Calculated properties

r2SCAN+U predicts that orthorhombic Li<sub>2</sub>CoSiO<sub>4</sub> [Pmn2<sub>1</sub>] has a shear modulus of 50 GPa and a tensile modulus of 128 GPa. DFT (r2SCAN) predicts that tetragonal barium rhodium phosphide BaRh<sub>2</sub>P<sub>4</sub> (110) [I4/mmm] has a work function Φ of 2.8 eV. DFT (r2SCAN) gives BiBAsO3(BO3) [P213] a bulk elastic modulus of 58 GPa. DFT (r2SCAN) predicts that orthorhombic Ca<sub>5</sub>Si<sub>4</sub>B<sub>30</sub> [Cmmm] has a total magnetic moment per atom of 0.0 μ_B/atom. hybrid DFT (HSE06) predicts that orthorhombic BaHfSeS<sub>2</sub> [Pnma] has a theoretical lowest direct bandgap of 1.78 eV and a theoretical E<sub>gap</sub> with SO coupling of 1.64 eV. DFT (r2SCAN) gives orthorhombic thallium iridium oxide TlIr<sub>3</sub>O<sub>6</sub> [Cmcm] a theoretical density of 8.97 g/cm^3, an E<sub>compound</sub> − E<sub>competing</sub> phases of 163 meV per atom, a cohesive energy E<sub>c</sub> of 4.77 eV atom⁻¹ and a N(E<sub>F</sub>) of 0.70 per eV per atom. DFT (r2SCAN) predicts that rhombohedral Zr<sub>2</sub>Be<sub>16</sub>Al intermetallic [R3m] has a total magnetic moment per atom of 0.0 μ_B/atom. DFT (r2SCAN) gives orthorhombic strontium lead copper sulfide Sr<sub>2</sub>Pb<sub>5</sub>Cu<sub>2</sub>S<sub>8</sub> [Cccm] a theoretical density of 6.26 g/cm^3, an E<sub>compound</sub> − E<sub>competing</sub> phases of 46 meV per atom and a cohesive energy E<sub>c</sub> of 3.85 eV atom⁻¹. DFT (r2SCAN) gives hexagonal aluminum zirconium nitride Al<sub>4</sub>Zr<sub>12</sub>N<sub>9</sub> [P-62m] a bulk elastic modulus of 185 GPa. DFT (r2SCAN) predicts that triclinic calcium vanadium oxide Ca<sub>10</sub>V<sub>6</sub>O<sub>25</sub> [P1] has a mean atomic volume of 14 Å³ per atom. DFT (r2SCAN) predicts that triclinic calcium copper hafnium oxide Ca<sub>4</sub>CuHf<sub>3</sub>O<sub>12</sub> [P-1] has a mean atomic volume of 12 Å³ per atom. DFT-LDA gives tetragonal scandium hafnium palladium silicide Sc<sub>2</sub>Hf<sub>4</sub>Pd<sub>16</sub>Si<sub>7</sub> [P4/mmm] a mean atomic volume of 15 Å³ per atom.